At the transition-state theory on r2SCAN+rVV10 level, the reaction Ge (adatom) + Al (top layer) → Ge (top layer) + Al (adatom) (an adatom's exchange into the top layer) on clean AlN(11-20) surface (1.07 nm² cell) (remark: not checked against measurements; a higher saddle may lie on the way) shows a log10 of the rate constant of crossing the barrier in s⁻¹ (1100 °C) of 3.6, a log10 of the rate constant of crossing the barrier in s⁻¹ (1350 °C) of 5.0 and a log10 of the rate constant of crossing the barrier in s⁻¹ (1600 °C) of 6.1.
At the transition-state theory on HSE06-D3(BJ)//r2SCAN+rVV10 level, the reaction O-H* + HfCl4 → O-HfCl3* + HCl (first ligand exchange) on hydroxylated bixbyite Y2O3(111), with 3.1 bridging OH per nm² (1.94 nm² cell) (remark: r2SCAN+rVV10 missed its lab check on barriers; a barrierless path may exist; a lower path may exist; the products lie above the transition state; the saddle may be that of another motion) shows a log10 of the rate constant of crossing the barrier in s⁻¹ (from the adsorbed state, 100 °C) of -7.9, a log10 of the rate constant of crossing the barrier in s⁻¹ (from the adsorbed state, 200 °C) of -3.3, a log10 of the rate constant of crossing the barrier in s⁻¹ (from the adsorbed state, 300 °C) of -0.3 and a log10 of the rate constant of crossing the barrier in s⁻¹ (from the adsorbed state, 400 °C) of 1.8.
At the transition-state theory on rev-vdW-DF2//r2SCAN+rVV10 level, the etch step (*N)2(*NH)SiCl + HF(g) + H2O(g) → (*N)2(*NH)SiF + HCl(g) + H2O(g) (HF replacing Cl, with H2O as the proton's relay) on β-Si3N4(0001) surface with 6.0 NH2 groups and 6.0 NH groups per nm² (1.50 nm² cell) (remark: r2SCAN+rVV10 missed its lab check on barriers) shows a log10 of the rate constant of crossing the barrier in s⁻¹ (from the adsorbed state, 25 °C) of -12.3, a log10 of the rate constant of crossing the barrier in s⁻¹ (from the adsorbed state, 250 °C) of -1.4 and a log10 of the rate constant of crossing the barrier in s⁻¹ (from the adsorbed state, 600 °C) of 4.4.
According to transition-state theory on ωB97M-V//r2SCAN+rVV10, the reaction N-H* + HfCl4 → N-HfCl3* + HCl (first ligand exchange) on NH2/H-terminated AlN(10-10), with one NH2 per surface Al and one H per surface N (0.93 nm² cell) (remark: r2SCAN+rVV10 missed its lab check on barriers; other bonds change too; the products lie above the transition state) has a log10 of the rate constant of crossing the barrier in s⁻¹ (from the adsorbed state, 100 °C) of 0.0, a log10 of the rate constant of crossing the barrier in s⁻¹ (from the adsorbed state, 200 °C) of 2.6, a log10 of the rate constant of crossing the barrier in s⁻¹ (from the adsorbed state, 300 °C) of 4.3 and a log10 of the rate constant of crossing the barrier in s⁻¹ (from the adsorbed state, 400 °C) of 5.5.
At the transition-state theory on r2SCAN+rVV10 level, the reaction O-H* + Hf(NEtMe)4 → O-Hf(NEtMe)3* + HNEtMe (first ligand exchange) on amorphous SiO2 with 4.1 OH/nm² (1.45 nm² cell) (remark: this method missed its lab check on barriers; a barrierless path may exist; a lower path may exist; one patch of a glass that a learned potential made) shows a log10 of the rate constant of crossing the barrier in s⁻¹ (from the adsorbed state, 100 °C) of 11.3, a log10 of the rate constant of crossing the barrier in s⁻¹ (from the adsorbed state, 200 °C) of 11.6, a log10 of the rate constant of crossing the barrier in s⁻¹ (from the adsorbed state, 300 °C) of 11.8 and a log10 of the rate constant of crossing the barrier in s⁻¹ (from the adsorbed state, 400 °C) of 11.9.
According to transition-state theory on HSE06-D3(BJ)//r2SCAN+rVV10, the reaction Si2H6(g) → Si2H5* + H* (dissociative adsorption) at neighbouring atoms of two dimers in one row (bare Ge and bare Ge) on clean Si(001)-(2×1) surface (2.36 nm² cell) (remark: r2SCAN+rVV10 missed its lab check on barriers; a state with two lone dangling bonds may have a lower, spin-polarized form) has a log10 of the rate constant of crossing the barrier in s⁻¹ (from the adsorbed state, 800 °C) of 9.2 and a log10 of the rate constant of crossing the barrier in s⁻¹ (from the adsorbed state, 1000 °C) of 9.6.
At the transition-state theory on HSE06-D3(BJ)//r2SCAN+rVV10 with a CCSD(T) cluster correction level, the etch step (*Ge)2(*GeH)GeH + H2O(g) + H2O(g) → (*Ge)2(*GeH)Ge(OH) + H2(g) + H2O(g) (H2O replacing H, with a second H2O as the proton's relay) on H-terminated Ge(100)-(2×1) (one H per dimer atom) (1.28 nm² cell) (remark: r2SCAN+rVV10 missed its lab check on barriers) shows a log10 of the rate constant of crossing the barrier in s⁻¹ (from the adsorbed state, 25 °C) of -23.6, a log10 of the rate constant of crossing the barrier in s⁻¹ (from the adsorbed state, 250 °C) of -9.3 and a log10 of the rate constant of crossing the barrier in s⁻¹ (from the adsorbed state, 600 °C) of -1.7.
According to transition-state theory on RPBE//r2SCAN+rVV10, the etch step *NbO + *Cl → NbOCl(g) (the Nb is an adatom, and takes Cl from the terrace) on (110) surface of niobium carrying 4.9 Cl per nm² on the terrace (1.23 nm² cell) (remark: not checked against measurements; its electronic state is in doubt; the products lie above the transition state; the saddle may be that of another motion) has a log10 of the rate constant of crossing the barrier in s⁻¹ (25 °C) of 7.5, a log10 of the rate constant of crossing the barrier in s⁻¹ (250 °C) of 9.8 and a log10 of the rate constant of crossing the barrier in s⁻¹ (600 °C) of 11.0.
According to transition-state theory on r2SCAN+rVV10, the reaction SiH3* + H* → SiH2* + H2(g) (elimination from an adsorbed fragment; the group's H leaves with the other site's H) at two bonded surface atoms (Ga-H and N-SiH3) on otherwise bare GaN(10-10) (1.32 nm² cell) (remark: not checked against measurements; the products lie above the transition state) has a log10 of the rate constant of crossing the barrier in s⁻¹ (700 °C) of 2.6, a log10 of the rate constant of crossing the barrier in s⁻¹ (900 °C) of 4.4 and a log10 of the rate constant of crossing the barrier in s⁻¹ (1100 °C) of 5.8.
At the transition-state theory on rev-vdW-DF2//r2SCAN+rVV10 level, the etch step *ReBr + *Br → ReBr2(g) (the Re is an adatom, and takes Br from the terrace) on (0001) surface of rhenium carrying 1.0 Br per nm² on the terrace (1.05 nm² cell) (remark: not checked against measurements; a higher saddle may lie on the way; the products lie above the transition state) shows a log10 of the rate constant of crossing the barrier in s⁻¹ (25 °C) of 0.9, a log10 of the rate constant of crossing the barrier in s⁻¹ (250 °C) of 6.0 and a log10 of the rate constant of crossing the barrier in s⁻¹ (600 °C) of 8.7.
At the transition-state theory on rev-vdW-DF2//r2SCAN+rVV10 level, the reaction SiHCl3(g) → SiHCl2* + Cl* (dissociative adsorption; SiHCl2 goes to the C atom and Cl to the Si atom) at the two atoms of one dimer (bare Si and bare C) on 2×1-reconstructed Si(001), otherwise H-terminated (2.36 nm² cell) (remark: r2SCAN+rVV10 missed its lab check on barriers) shows a log10 of the rate constant of crossing the barrier in s⁻¹ (from the adsorbed state, 800 °C) of 10.9 and a log10 of the rate constant of crossing the barrier in s⁻¹ (from the adsorbed state, 1000 °C) of 11.1.
According to transition-state theory on r2SCAN+rVV10, the reaction Ga (adatom) + Si (top layer) → Ga (top layer) + Si (adatom) (an adatom's exchange into the top layer) on 2×1-reconstructed clean Si(001) surface at −3.0% biaxial in-plane strain (2.22 nm² cell) (remark: not checked against measurements; a bare dimer is flat rather than buckled in some state; a structure isn't fully relaxed) has a log10 of the rate constant of crossing the barrier in s⁻¹ (400 °C) of 3.2, a log10 of the rate constant of crossing the barrier in s⁻¹ (600 °C) of 5.4, a log10 of the rate constant of crossing the barrier in s⁻¹ (800 °C) of 6.8 and a log10 of the rate constant of crossing the barrier in s⁻¹ (1000 °C) of 7.8.
According to transition-state theory on r2SCAN+rVV10, the etch step (*Si)2SiF2 + HF(g) + HF(g) → (*Si)SiF3 + *SiH + HF(g) (HF breaking the Si-Si back bond, with a second HF as the proton's relay; once the site has reacted with 1 HF) on Si(100)-(2×1):H with one H on each dimer atom (1.18 nm² cell) (remark: this method missed its lab check on barriers; other bonds change too) has a log10 of the rate constant of crossing the barrier in s⁻¹ (from the adsorbed state, 25 °C) of -11.5, a log10 of the rate constant of crossing the barrier in s⁻¹ (from the adsorbed state, 250 °C) of -1.9 and a log10 of the rate constant of crossing the barrier in s⁻¹ (from the adsorbed state, 600 °C) of 3.2.
According to transition-state theory on rev-vdW-DF2//r2SCAN+rVV10, the reaction H* + H* → H2(g) (recombinative desorption) at the two atoms of one dimer (Ge-H and Sn-H) on H-covered Ge(001)-2×1 (2.56 nm² cell) (remark: r2SCAN+rVV10 missed its lab check on barriers; a higher saddle may lie on the way; the surface rearranged as it relaxed) has a log10 of the rate constant of crossing the barrier in s⁻¹ (300 °C) of 0.5, a log10 of the rate constant of crossing the barrier in s⁻¹ (400 °C) of 2.4 and a log10 of the rate constant of crossing the barrier in s⁻¹ (500 °C) of 3.9.
At the transition-state theory on rev-vdW-DF2//r2SCAN+rVV10 level, the etch step *HfF5 + *O + HF(g) + HF(g) → *HfF5-F + *O-H + HF(g) (HF splitting its H-F bond over HfF5 and O, with a second HF as the proton's relay) on amorphous HfO2 with 6.7 F per nm² (at a site where one Hf atom starts bonded to F at 1.89, F at 2.06, F at 2.09, F at 2.15, F at 2.16, O at 1.96 Å, 1.19 nm² cell) (remark: not checked against measurements; one patch of a glass that a learned potential made; one site of one small amorphous model; the barrier may be largely the molecule's release from another site; the products lie above the transition state; the surface is metastable, as it has a lower form) shows a log10 of the rate constant of crossing the barrier in s⁻¹ (from the adsorbed state, 25 °C) of 5.0, a log10 of the rate constant of crossing the barrier in s⁻¹ (from the adsorbed state, 250 °C) of 8.6 and a log10 of the rate constant of crossing the barrier in s⁻¹ (from the adsorbed state, 600 °C) of 10.6.
At the transition-state theory on r2SCAN+rVV10 level, the reaction AsH3(g) → AsH2* + H* (dissociative adsorption) at the two atoms of one dimer (bare Si and bare Si) on clean Si(001)-2×1 with one As atom at the nearest top-layer site of the same type, not bonded to the site (2.36 nm² cell) (remark: this method missed its lab check on barriers; a lower path may exist; the adsorbed state is at another site) shows a log10 of the rate constant of crossing the barrier in s⁻¹ (from the adsorbed state, 400 °C) of 8.2, a log10 of the rate constant of crossing the barrier in s⁻¹ (from the adsorbed state, 600 °C) of 9.2, a log10 of the rate constant of crossing the barrier in s⁻¹ (from the adsorbed state, 800 °C) of 9.8 and a log10 of the rate constant of crossing the barrier in s⁻¹ (from the adsorbed state, 1000 °C) of 10.3.